{"formula": "monoclinic ZrO2", "case": "complex formed by Zr-site Mg and O-site C, charge -1, spin 1/2, on the O site with 3 Zr at a mean 2.09 Å, about C1 symmetry, nucleus: Zr with 6 O at 2.10 to 2.29 Å and 1 C at 2.38 Å, 2.38 Å from the atom with the most spin", "xc": "DD-PBE0 on HSE06 geometries", "remark": "this charge is never the stable one; the isotropic part is numerically unsure by about 3 MHz; the isotropic part lacks core polarization", "isotropic hyperfine parameter a for zirconium-91 [MHz]": -46.2}
{"formula": "ordered Hf0.5Zr0.5O2", "sg": "Pc", "case": "complex formed by O-site N and Zr-site Al, polar orthorhombic phase, Hf and Zr in alternate (001) planes, charge +1, spin 1/2, on the O site with 1 Hf and 2 Zr at a mean 2.11 Å, about C1 symmetry, nucleus: Zr with 7 O at 2.09 to 2.31 Å, 3.13 Å from the atom with the most spin", "xc": "PBEsol on HSE06 geometries", "remark": "the isotropic part is numerically unsure by about 3 MHz; the isotropic part lacks core polarization", "isotropic hyperfine parameter a for zirconium-91 [MHz]": -18.3}